[G₀W₀@r2SCAN] Cs₃BS₃ (R3̄c, #167), start: r²SCAN, carriers: holes: G0W0 hole effective mass along the lightest direction = 3.16 mₑ, m_h* (G0W0, heaviest direction) = 23.6 mₑ, m*_DOS (holes, G0W0) = 5.61 mₑ, assured hole density-of-states effective mass (G0W0) = 5.61 mₑ, N_v*K* (holes, G_0W_0) = 1.4, assured N_v*K* for holes from single-shot GW = 1.4